First-principles data

Task: estimate the r2SCAN result for orthorhombic LiGe2N3 [Cmc21, No. 36].
Answer: density 4.90 g/cm³, energy above competing phases 39 meV/atom and cohesive energy 4.36 eV/atom